Computed values

Calculations on La3IrPt2 (C2/m) with LDA yield a N(E) within ~0.4 eV of EF of 0.606 states/eV per atom.
With MS0, we obtain for As replacing N (AsN) in MgZr3N (Pmmm) (1 in 6) a N(E) within ~0.4 eV of EF of 0.667 states/eV per atom.
Calculations on neutral Mg on the Pd site (MgPd) (8-fold site) in Mg2Pd4In3 (P-3m1) (36-atom cell) with r2SCAN+SOC yield a N(E) within ~0.4 eV of EF of 0.318 states/eV per atom.
With BEEF-vdW, we obtain for Pd3Au4AgSn8 (P-3m1) a N(E) within ~0.4 eV of EF of 0.375 states/eV per atom.
Calculations on Ni3In2Se2 (R-3m) with SG4 yield a N(E) within ~0.4 eV of EF of 0.495 states/eV per atom.
With GGA-PBEsol, we obtain for Pt6PdNi (P4/mmm) a N(E) within ~0.4 eV of EF of 1.463 states/eV per atom, a spin polarization around the Fermi energy of -17.17 % and a largest atomic spin magnetic moment of 0.744 Bohr magnetons.
With HSE03, we obtain for O replacing N (ON) in Y5N (R-3m) (1 in 4) a N(E) within ~0.4 eV of EF of 0.971 states/eV per atom.
With HSE, we obtain for ZrTiN2 (P-3m1) a N(E) within ~0.4 eV of EF of 0.301 states/eV per atom.
With HISS, we obtain for Na replacing Li (NaLi) in LiWF6 (Fm-3m) (1 in 4) (remark: doubtful: the average over energy may be far from the value at the Fermi level itself, and can even change the other way) a N(E) within ~0.4 eV of EF of 0.350 states/eV per atom.
Calculations on Ti replacing Ge (TiGe) in MnCo2Ge (Fm-3m) (1 in 8) with r²SCAN (remark: doubtful) yield a N(E) within ~0.4 eV of EF of 0.391 states/eV per atom, a spin polarization around the Fermi energy of 55.26 %, a total spin magnetic moment of the cell of 40.03 Bohr magnetons and a largest atomic spin magnetic moment of 3.344 Bohr magnetons.
Calculations on Y5BSe4 (I4/m) with r²SCAN yield a N(E) within ~0.4 eV of EF of 0.328 states/eV per atom.
With r²SCAN, we obtain for Ga3N2P (P3m1) a N(E) within ~0.4 eV of EF of 0.053 states/eV per atom.
With GGA-PBEsol, we obtain for Hf3Mn8Al (P3m1) a N(E) within ~0.4 eV of EF of 1.167 states/eV per atom, a spin polarization around the Fermi energy of 3.27 % and a largest atomic spin magnetic moment of 0.532 Bohr magnetons.
With r²SCAN, we obtain for β-W-type Nb3In a N(E) within ~0.4 eV of EF of 1.253 states/eV per atom.
Calculations on a neutral Ga vacancy in Fe4NiGa2 (R-3m) (28-atom cell) with r2SCAN+rVV10 yield a N(E) within ~0.4 eV of EF of 0.661 states/eV per atom, a spin polarization around the Fermi energy of -42.01 %, a total spin magnetic moment of the cell of 41.46 Bohr magnetons and a largest atomic spin magnetic moment of 2.861 Bohr magnetons.
Calculations on Ir replacing Mo (IrMo) (site 1 of 2) in delta3-MoN (4.17% Ir) with LDA yield a N(E) within ~0.4 eV of EF of 0.378 states/eV per atom.
Calculations on Ti5Al (Cmmm) with LDA yield a N(E) within ~0.4 eV of EF of 1.327 states/eV per atom.
Calculations on a neutral vacant Au site (VAu) (site 2 of 2) in Au2Ag (Pnma) (24-atom cell) with r2SCAN+SOC yield a N(E) within ~0.4 eV of EF of 0.263 states/eV per atom.
Calculations on Hf replacing Ti (HfTi) (site 1 of 3) in Ti5Ga2N3 (R-3m) (6.67% Hf) with LDA yield a N(E) within ~0.4 eV of EF of 0.472 states/eV per atom.
Calculations on neutral Ni on the Co site (NiCo) (next to 9 Co and 3 Ni) in Co4PdNi3 (C2/m) (32-atom cell) with GGA-PBEsol yield a N(E) within ~0.4 eV of EF of 1.167 states/eV per atom, a spin polarization around the Fermi energy of -63.16 %, a total spin magnetic moment of the cell of 34.74 Bohr magnetons and a largest atomic spin magnetic moment of 1.758 Bohr magnetons.
Calculations on Ni replacing Cu (NiCu) (next to 6 Cu, 3 Mg and 3 Sr) in SrMg3Cu8 (P3m1) (1 in 24) with GGA-PBEsol yield a N(E) within ~0.4 eV of EF of 0.370 states/eV per atom.
Calculations on Ta6AuSb (P-4m2) with TASK yield a N(E) within ~0.4 eV of EF of 0.806 states/eV per atom.
With r²SCAN, we obtain for Mo replacing Mn (MoMn) in Mn2Ni5Si (Pbam) (1 in 8) a N(E) within ~0.4 eV of EF of 0.476 states/eV per atom, a spin polarization around the Fermi energy of -5.01 %, a total spin magnetic moment of the cell of 38.4 Bohr magnetons and a largest atomic spin magnetic moment of 3.766 Bohr magnetons.
With GGA-PBEsol, we obtain for a neutral vacant Lu site (VLu) in LuCu2O4 (I4_1/a) (28-atom cell) a N(E) within ~0.4 eV of EF of 0.338 states/eV per atom, a total spin magnetic moment of the cell of 0.000 Bohr magnetons and a largest atomic spin magnetic moment of 0.000 Bohr magnetons.
With r2SCAN+SOC, we obtain for Zn substituting for Au (site 6 of 7) in Au13Cu2 (P-1) (1 in 26) a N(E) within ~0.4 eV of EF of 0.284 states/eV per atom.
Calculations on Y4Ni2Si3Ge (Cm) with GGA-PBEsol yield a N(E) within ~0.4 eV of EF of 0.652 states/eV per atom and a mixing enthalpy with respect to C2/m Y2NiSi2 and C2/m Y2NiGe2 of 5.458 meV per atom.
With GGA-PBEsol, we obtain for Pb substituting for Ge in BaMnGa2Ge (P2/m) (1 in 6) a N(E) within ~0.4 eV of EF of 0.388 states/eV per atom, a spin polarization around the Fermi energy of 4.35 %, a total spin magnetic moment of the cell of 1.193 Bohr magnetons and a largest atomic spin magnetic moment of 0.744 Bohr magnetons.
Calculations on Pb substituting for In (next to 6 Cu and 6 In) in CuIn (C2/m) (1 in 15) with SCAN+rVV10 yield a N(E) within ~0.4 eV of EF of 0.254 states/eV per atom.
With EV93, we obtain for SrMg2Zn9 (C2/m) a N(E) within ~0.4 eV of EF of 0.291 states/eV per atom.
Calculations on neutral In on the Pd site (InPd) in PdNi2InSb (P3m1) (30-atom cell) with HSE12s yield a N(E) within ~0.4 eV of EF of 0.372 states/eV per atom.
Calculations on Ti replacing vanadium (Ti_V) (13-fold site) in a sheet of V3S2 (6.67% Ti) with HSE yield a N(E) within ~0.4 eV of EF of 0.494 states/eV per atom.
Calculations on Hf replacing Zr (HfZr) (site 1 of 2) in Zr3MoRu2Si3 (Cm) (1 in 9) with rMS-RPBEl yield a N(E) within ~0.4 eV of EF of 0.356 states/eV per atom.